CuAu-I GaAlAs2, substitutional Ce impurity at the Ga site, chemically ordered alloy, growth conditions giving the lowest formation energy, Δμ(Ce) = -3.54 eV, Δμ(Ga) = -0.9 eV with respect to elemental Ce and Ga by r2SCAN with HSE06 band edges (remark: not checked against measurements) => defect formation energy at the valence band maximum (q = +1) 2.50 eV, defect formation energy at the valence band maximum (q = 0) 2.64 eV, defect formation energy at the valence band maximum (q = -2) 7.05 eV, formation energy with the Fermi level at midgap 2.64 eV
MgZnO2 [Pmc2_1, no. 26], substitutional In impurity at the Mg site, chemically ordered alloy, growth conditions giving the lowest formation energy, Δμ(In) = -0.02 eV, Δμ(Mg) = -2.87 eV with respect to elemental In and Mg by r2SCAN with HSE06 band edges (remark: the host itself is unstable; the chemical potentials are unsure; not checked against measurements) => defect formation energy at the valence band maximum (q = +1) -2.75 eV, defect formation energy at the valence band maximum (q = -1) 5.19 eV, formation energy with the Fermi level at midgap -0.82 eV
BiSbTe3 [P2/m, no. 10], substitutional B impurity at the Bi site, chemically ordered alloy, growth conditions giving the lowest formation energy, Δμ(B) = 0 eV, Δμ(Bi) = -0.67 eV with respect to elemental B and Bi by r2SCAN+rVV10 with HSE06 band edges (remark: an unsure finite-size correction; not checked against measurements) => defect formation energy at the valence band maximum (q = 0) 1.57 eV, formation energy with the Fermi level at midgap 1.57 eV
PZT 50/50 (Pb2ZrTiO6) [R3m, no. 160], substitutional Pt impurity at the Zr site, optimal growth conditions for doping, Pt at -0.12 eV and Zr at -9.04 eV on a chemical-potential scale where the pure elements are 0 by r2SCAN with HSE06 band edges (remark: not checked against measurements) => defect formation energy at the valence band maximum (q = +3) -1.16 eV, defect formation energy at the valence band maximum (q = +2) -0.73 eV, defect formation energy at the valence band maximum (q = 0) 0.42 eV, defect formation energy at the valence band maximum (q = -1) 3.05 eV, defect formation energy at the valence band maximum (q = -2) 5.49 eV, defect formation energy at the valence band maximum (q = -3) 7.43 eV
Ga3AlP4 [P-43m, no. 215], substitutional Ni impurity at the Ga site, chemically ordered alloy, growth conditions giving the lowest formation energy, Δμ(Ni) = -0.66 eV, Δμ(Ga) = -0.74 eV with respect to elemental Ni and Ga by r2SCAN with HSE06 band edges (remark: an unsure finite-size correction; not checked against measurements) => defect formation energy at the valence band maximum (q = -3) 6.66 eV
HZO (HfZrO4) [Cmmm, no. 65], substitutional Be impurity at the Zr site, optimal growth conditions for doping, Be at -4.85 eV and Zr at -9.04 eV on a chemical-potential scale where the pure elements are 0 by r2SCAN with HSE06 band edges (remark: the host itself is unstable; the chemical potentials are unsure; not checked against measurements) => defect formation energy at the valence band maximum (q = +3) 1.80 eV, defect formation energy at the valence band maximum (q = +2) 2.50 eV, defect formation energy at the valence band maximum (q = +1) 3.80 eV, defect formation energy at the valence band maximum (q = 0) 5.45 eV, defect formation energy at the valence band maximum (q = -2) 6.86 eV, formation energy with the Fermi level at midgap 1.56 eV
rhombohedral lithium niobate [R3c, no. 161], substitutional Cd impurity at the Nb site, optimal growth conditions for doping, Cd at -1.44 eV and Nb at -7.72 eV on a chemical-potential scale where the pure elements are 0 by r2SCAN with HSE06 band edges (remark: not checked against measurements) => defect formation energy at the valence band maximum (q = +3) 1.62 eV, defect formation energy at the valence band maximum (q = +2) 2.59 eV, defect formation energy at the valence band maximum (q = +1) 3.75 eV, defect formation energy at the valence band maximum (q = 0) 5.58 eV, defect formation energy at the valence band maximum (q = -1) 6.82 eV, defect formation energy at the valence band maximum (q = -3) 9.91 eV
rock-salt PbSe [Fm-3m], Fe on Pb's site, in the growth that favours it most, with chemical potentials relative to the elements of 0 eV for Fe and -0.55 eV for Pb by r2SCAN+rVV10 with HSE06 band edges (remark: not checked against measurements) => defect formation energy at the valence band maximum (q = +1) 0.85 eV, defect formation energy at the valence band maximum (q = 0) 1.04 eV, formation energy with the Fermi level at midgap 1.04 eV
cubic Sc2O3 [Ia-3], As on O's site, in the growth that favours it most, with chemical potentials relative to the elements of 0 eV for As and -4.31 eV for O by r2SCAN with HSE06 band edges (remark: not checked against measurements) => defect formation energy at the valence band maximum (q = +2) -0.93 eV
Mg3CdTe4 [P-43m, no. 215], substitutional Na impurity at the Mg site, chemically ordered alloy, growth conditions giving the lowest formation energy, Δμ(Na) = -1.67 eV, Δμ(Mg) = -1.96 eV with respect to elemental Na and Mg by r2SCAN+rVV10 with HSE06 band edges (remark: not checked against measurements) => defect formation energy at the valence band maximum (q = +1) 1.37 eV, defect formation energy at the valence band maximum (q = -1) 1.96 eV, formation energy with the Fermi level at midgap 0.58 eV
GaAl3P4 [P-43m, no. 215], substitutional Y impurity at the Al site, chemically ordered alloy, growth conditions giving the lowest formation energy, Δμ(Y) = -3.71 eV, Δμ(Al) = -1.45 eV with respect to elemental Y and Al by r2SCAN with HSE06 band edges (remark: the defect may not keep this charge in a larger cell; not checked against measurements) => defect formation energy at the valence band maximum (q = +1) 2.75 eV, defect formation energy at the valence band maximum (q = -1) 5.07 eV
galena (PbS) [Fm-3m], interstitial Pt, in the growth that favours it most, with chemical potentials relative to the elements of -0.14 eV for Pt by r2SCAN+rVV10 with HSE06 band edges (remark: a lower state may be missing; the defect may not keep this charge in a larger cell; not checked against measurements) => defect formation energy at the valence band maximum (q = +2) 1.72 eV, defect formation energy at the valence band maximum (q = +1) 1.54 eV